First-principles data

1. one Cu adatom on Cu(100) with substitutional Ru at x = 0.25 in the first atomic layer: DFT (PBEsol) (remark: the added element's arrangement is assumed) nearest-neighbor Cu distance at the lowest-energy site 2.39 Å, perpendicular height over the clean surface's highest atom, in the most favorable site 1.56 Å, Bader charge in the most favourable adsorption site 0.03 e, Hirshfeld spin moment (absolute value) of the adsorbed atom at its global-minimum adsorption site 0.00 μ_B
2. gas-phase reaction ZrCp2Cl2 → ZrCp2Cl + Cl: a collision-limit estimate on PBE0-D3(BJ) (remark: not checked against measurements) common logarithm of an upper bound on the high-pressure-limit rate constant in s⁻¹ at 200 °C -29.1, common logarithm of an upper bound on the high-pressure-limit rate constant in s⁻¹ at 300 °C -21.0, common logarithm of an upper bound on the high-pressure-limit rate constant in s⁻¹ at 400 °C -15.3
3. wurtzite zinc(II) oxide (P6$_3$mc), silver-zinc pair (Ag$_{\mathrm{Zn}}$–Zn$_{\mathrm{i}}$), charge +1: r2SCAN meta-GGA (remark: such values missed their lab check) O 1s binding-energy shift from the defect-free crystal in the initial-state approximation (average of 2 atoms 1.9 Å from the defect center) 0.77 eV, O 1s initial-state CLS (binding-energy scale, perfect-crystal reference) of one atom at a distance of 2.4 Å from the defect centre 0.57 eV, O 1s initial-state CLS (binding-energy scale, perfect-crystal reference) of one atom at a distance of 2.9 Å from the defect centre 0.11 eV, O 1s initial-state CLS (binding-energy scale, perfect-crystal reference) of one atom at a distance of 3.1 Å from the defect centre 0.88 eV, O 1s binding-energy shift from the defect-free crystal in the initial-state approximation (average of 2 atoms 3.6 Å from the defect center) 0.55 eV
4. the reaction C2H5* → C2H4* + H* on Al/Rh-terminated RhAl(110): RPBE//rev-vdW-DF2 E$_{TS}$ − E$_{IS}$, with the adsorbed reactant as initial state 0.62 eV
5. gas-phase dissociation BH2Ph⁺ → BH2 + Ph⁺: ωB97M-V//ωB97X-D3(BJ) (remark: not checked against measurements) dissociation energy at 0 K 4.16 eV
6. H$_2$ coadsorbed with acac on Ru(0001) (acac preadsorbed at 2.5 nm⁻²), 1.59 nm² cell, acac: acetylacetonate: rev-vdW-DF2 (remark: this method missed its lab check on clean surfaces; it may split as it lands; the clean surface's cell may differ in width) ΔE$_{ads}$ relative to the clean surface (positive = weaker adsorption) 0.04 eV
7. wz-GaN with Zr and compensating vacancies on 18.8% and 6.25% of the cation lattice sites, respectively, stress-free, one quasi-random Ga36Zr9N48 cell, uniform polarization reversal through the layered hexagonal structure: r2SCAN+rVV10 (remark: includes an atom's hop to another site) transition-state cell volume normalised by the number of cation sites 23.41 Å3, ratio of lattice constants c/a at the transition state 1.403, calculated bandgap (at the transition state) 1.78 eV
8. w-Al$_{0.75}$Sc$_{0.25}$N with Ca at 18.8% of the metal sites and charge-balancing vacancies at 6.25% of the N sites, stress-free, one quasi-random Al27Sc12Ca9N45 cell: HSE06 hybrid DFT (remark: not checked against measurements) lattice parameter a 3.499 Å, unit-cell parameter c 4.560 Å
9. process Mo(NH$_2$)F$_5$(a) → Mo(HF)(NH)F$_4$(a) on a β-Mo$_2$N(001) slab terminated by Mo/N: RPBE//rev-vdW-DF2 (remark: this method puts whole depositions too far uphill; a bond is so stretched that an adsorbate may be little more than its pieces) Δ$_r$E for separately adsorbed species 1.15 eV
10. gaseous SnMeI, name: iodo(methyl)tin: ωB97X-D3(BJ) q$_{Hirshfeld}$(Sn) 0.36 e, Hirshfeld (stockholder) charge of the coordinated methyl group -0.16 e, q$_{Hirshfeld}$(I) -0.20 e
11. gas-phase dissociative electron attachment e⁻ + HfCl2(OMe)2 → HfCl(OMe)2⁻ + Cl: PBE0-D3(BJ)//ωB97X-D3(BJ) (remark: not checked against measurements) thermochemical threshold at 0 K 4.74 eV
12. amorphous Al2O3 with 7.2 OH per nm², reaction [C2H5O]* + Mo(NtBu)2(NMe2)2 → NMe2* + [C2H5O]Mo(NtBu)2(NMe2) (Mo(NtBu)2(NMe2)2 = bis(tert-butylimido)bis(dimethylamido)molybdenum) at a full inhibitor layer of ethanol (bound by EtOH + OH* → C2H5O* + H2O; 5.4 per nm²), 1.11 nm² cell: ωB97M-V//r2SCAN+rVV10 (remark: not checked against measurements; in the adsorbed product the ligand only bridges to the surface; one patch of a glass that a learned potential made; the slab has a lower form) ΔE$_{rxn}$ (separated reactants → adsorbed products) 0.38 eV
13. aqueous oxidation of the Si-H bond of Si(AsH2)(SiH3)(OH)-H (a cluster model of silicon with arsenic) by HO2⁻, 3 further explicit waters, etchant at 1 mol/L, multistep oxidation: r2SCAN-D4/SMD//B3LYP-D4 (remark: this method missed its lab check; the change with temperature is unreliable) base-10 logarithm of the per-bond Eyring rate in s⁻¹ at 80 °C and an etchant concentration of 1 mol L⁻¹ 7.8
14. amorphous In-Ga-Zn-O (In:Ga:Zn = 4:2:3), Zn atom (bonded to 5 O at 2.00 to 2.19 Å), defect-free, quenched sample 1: r2SCAN with semicore states (remark: such values missed their lab check; a learned potential made the glass) ⁶⁷Zn NMR quadrupolar coupling parameter C_Q 18.9 MHz
15. reaction Co(acac)3(g) + SiH4(g) → CoSi(s) + 9/4 CH3CHCHC(CH3)O(g) + 15/4 CO(g) + 7/2 H2(g), acac: acetylacetonate: ωB97M(2) with measured sublimation enthalpies and rev-vdW-DF2's formation energy of the solid (remark: the same calculation in ωB97M-V missed its lab check) ΔH$_{rxn}$(298 K) 3.58 eV
16. Si(111) whose top-layer Si atoms each carry one H, etch step (*Si)SiCl3 + HCl(g) → *SiH + SiCl4(g) (HCl breaking the last Si-Si back bond), 1.15 nm² cell: transition-state theory on ωB97M-V//r2SCAN+rVV10 with a CCSD(T) cluster correction (remark: r2SCAN+rVV10 missed its lab check on barriers) base-10 logarithm of the forward rate per unoccupied site in s⁻¹, from the gas at 1 Torr, 25 °C -35.2, base-10 logarithm of the forward rate per unoccupied site in s⁻¹, from the gas at 1 Torr, 250 °C -19.0, base-10 logarithm of the forward rate per unoccupied site in s⁻¹, from the gas at 1 Torr, 600 °C -10.2, log10 of the unimolecular rate constant in s⁻¹ at 25 °C, adsorbed state to transition state -29.2, log10 of the unimolecular rate constant in s⁻¹ at 250 °C, adsorbed state to transition state -11.9
17. monoclinic HfO2(010) between TiN(001) electrodes, N atom (bonded to 4 Ti at 1.95 to 2.12 Å; 2.2 Å from the defect's centre; in the electrode's outer plane) at a Ti vacancy (in the electrode's outer plane) in a stack: PBEsol ΔSCF on r2SCAN geometries (remark: atoms' shifts narrowly missed their lab check; one small model of the interface; the stack has a lower, rebuilt form) XPS binding energy of N 1s with respect to the Fermi level, calibrated to a single experimental line 396.24 eV, N 1s XPS chemical shift from the mean line of the electrode interior in the defect-free stack -1.02 eV, N 1s core-level shift in the initial-state approximation, relative to the average for atoms inside the electrode in the absence of the defect -0.91 eV, final-state (FS) part of the nitrogen 1s photoemission shift from the average line inside the electrode before the defect is introduced -0.11 eV
18. 4H-silicon carbide (P6$_3$mc), nitrogen in an interstitial position (N$_{\mathrm{i}}$): HSE06 hybrid DFT (remark: a lower state may be missing; this method missed its lab check) lowest charge state that is stable -1 e
19. hydroxylated monoclinic ZrO2(-111), with 4.5 bridging OH per nm², reaction O-H* + MoOF4 → O-MoF4(OH)*, 1.33 nm² cell: r2SCAN+rVV10 (remark: other bonds change too) Bader charge on the reacting H atom in the transition state 0.62 e, Bader charge on the reacting Mo atom in the transition state 2.95 e
20. SiCl$_2$F$_2$ adsorbed on Si-terminated IrSi(011) (axes b < a < c): optB88-vdW//rev-vdW-DF2 (remark: the same calculation in rev-vdW-DF2 missed its lab check on binding energies) harmonic-oscillator adsorption free energy at 10 Pa, 200 °C 0.73 eV, harmonic-oscillator adsorption free energy at 10 Pa, 300 °C 0.96 eV, harmonic-oscillator adsorption free energy at 10 Pa, 400 °C 1.20 eV
21. CHO$_2$⁻(aq), singlet; ligand, in any protonation state: formate: ωB97M-V/SMD//B3LYP-D4 with no outer waters energy of the highest occupied molecular orbital -9.673 eV, E$_{LUMO}$ (possibly a diffuse state) 1.346 eV, solvation energy ΔE$_{solv}$ in implicit solvent -293.4 kJ/mol, total dipole moment (COM origin) 2.60 D
22. layered hexagonal (held flat) AlN with Sc on 50% of the cation sites, with the dopants confined to every second basal plane, stress-free, Al24Sc24N48 cell: r2SCAN+rVV10 mean Bader net atomic charge on scandium 1.89 e, mean Bader net atomic charge on aluminum 2.48 e, mean Bader net atomic charge on nitrogen -2.19 e
23. tetragonal Ru$_2$Al$_3$ (I4/mmm), 0.2 at.% excess Al: RPBE + transition-state theory with r2SCAN vibrations (remark: the same calculation in r2SCAN missed its lab check on diffusion in compounds; uses lower magnetic states in which it wasn't relaxed; a lower path may exist) Arrhenius activation energy of the basal-plane mass-transport diffusion coefficient of Ru (not the tracer coefficient) at 300 °C 2.81 eV, common logarithm of the basal-plane net-transport diffusivity (not the tracer value) of ruthenium in cm²/s at 100 °C -42.5, common logarithm of the basal-plane net-transport diffusivity (not the tracer value) of ruthenium in cm²/s at 300 °C -29.5, common logarithm of the basal-plane net-transport diffusivity (not the tracer value) of ruthenium in cm²/s at 400 °C -25.8
24. gas-phase ion-pair formation e⁻ + In(vinyl)2 → In(vinyl)⁺ + C2H3⁻ + e⁻: ωB97M-V//ωB97X-D3(BJ) (remark: not checked against measurements) thermochemical threshold at 0 K 8.23 eV
25. amorphous In-Ga-Zn-O (In:Ga:Zn = 1:1:4), O atom (bonded to 2 In, 1 Ga and 1 Zn at 1.89 to 2.37 Å), defect-free, quenched sample 3: r2SCAN meta-GGA (remark: such values missed their lab check; a learned potential made the glass) ¹⁷O quadrupolar coupling constant C_Q -1.60 MHz, asymmetry parameter of the nuclear quadrupole interaction 0.38
26. β-silicon nitride, carbon-oxygen pair (C$_{\mathrm{N}}$–O$_{\mathrm{i}}$), in its lowest form at each charge: HSE06 hybrid DFT (remark: not checked against measurements) min eig(P$_{ij}$), elastic dipole tensor, q = -1, E$_F$ − E$_{VBM}$ = 0 (positive for expansion) -0.5 eV, intermediate principal double-force moment of the defect (elastic dipole, positive = expansive), charge -1, Fermi level at the top of the valence band 6.6 eV, most positive principal value of the elastic dipole tensor for charge state -1, Fermi level pinned at the VBM (positive for an expansive defect) 14.1 eV
27. isolated Pd atom on suspended defect-free single-layer 2H-WSe$_2$, strained 4% biaxially in tension: r2SCAN+rVV10 (remark: this method missed its lab check) depth of the deepest binding site below the free-atom energy (positive if bound) 2.54 eV, transition-state energy relative to the isolated atom, for passage through the sheet -0.33 eV, adsorption energy at the most stable site relative to bulk Pd, negative if more stable than the bulk 1.90 eV, energy of the penetration transition state referenced to bulk Pd 4.11 eV
28. amorphous In-Ga-Zn-O (In:Ga:Zn = 1:3:2), O atom (neighbours Ga at 1.92 Å (which has 4 O), Ga at 1.94 Å (4 O), Zn at 2.00 Å (4 O), In at 2.27 Å (5 O); 2.62 Å from the defect) at an O vacancy holding one H (charge +1; as H on metal; the missing O was bonded to 2 In, 1 Ga and 1 Zn; nearest metals Ga at 1.7 Å, In at 2.1 Å, In at 2.6 Å, Zn at 2.6 Å and Ga at 3.7 Å): LAK ΔSCF on r2SCAN geometries (remark: not checked against measurements; a learned potential made the glass; without the cell's charged background, about 0.2 eV higher per unit of positive charge) O 1s XPS binding energy shift vs. the mean over O atoms in the defect-free film 1.02 eV
29. O interstitial at the Σ5 (210)[001] symmetric tilt grain boundary in CsCl-type NiAl, one solute atom per 0.73 nm²: RPBE (remark: not checked against measurements) segregation energy at the most stable site, relative to an interstitial site in bulk NiAl (negative = favourable) -2.01 eV
30. orthorhombic Al$_2$Ti (Cmmm), aluminum self-interstitial (Al$_{\mathrm{i}}$), Al-Al dumbbell on Al's site, oriented about ⟨100⟩, with the a axis shorter than b: r2SCAN + dilute-defect thermodynamics (remark: not checked against measurements; uses lower magnetic states in which it wasn't relaxed) apparent defect formation energy at 300 °C, stoichiometric composition 3.86 eV, effective formation energy at 300 °C with 0.2 at.% excess Al 3.47 eV, effective formation energy at 300 °C with 0.2 at.% excess Ti 4.25 eV
31. gas-phase reaction Ni(dmp)2 → Ni(dmp) + dmp, dmp: 3-dimethylaminopropyl: a collision-limit estimate on PBE0-D3(BJ) (remark: not checked against measurements) common logarithm of an upper bound on the high-pressure-limit rate constant in s⁻¹ at 200 °C -8.1, common logarithm of an upper bound on the high-pressure-limit rate constant in s⁻¹ at 300 °C -2.7, common logarithm of an upper bound on the high-pressure-limit rate constant in s⁻¹ at 400 °C 1.1
32. gaseous As(OH)2: ωB97M-V//PBE0-D3(BJ) electronic ground-state spin multiplicity 2